According to HSE06 on r2SCAN geometries, 3C-SiC (space group F-43m) doped with 3.0×10²¹ cm⁻³ S occupying 6.25% of the Si sites (non-SOC calculation, ordered array of charge-neutral dopants, undoped r2SCAN cell parameters, dopant point group 3m) (remark: not checked against measurements; another form is close in energy, and other methods may prefer it; the conduction band edge is ill-defined) has a shift on doping of the fourth-lowest level into which the conduction band edge splits of 2.126 eV and a spectral weight of the fourth-lowest level into which the conduction band edge splits of 8 %.

At the LAK on r2SCAN+rVV10 geometries level, 2H-MoSe2 (P63/mmc) with I on 6.25% of the Se sites (2.0×10²¹ cm⁻³) (bulk layered crystal, periodic array of neutral dopants, at the undoped r2SCAN+rVV10 lattice, no spin-orbit coupling) (remark: not checked against measurements; its carriers are neither clearly free nor bound; the conduction band edge is ill-defined) shows a shift on doping of the fourth-lowest level into which the conduction band edge splits (majority spin) of 0.178 eV and a spectral weight of the fourth-lowest level into which the conduction band edge splits (majority spin) of 10 %.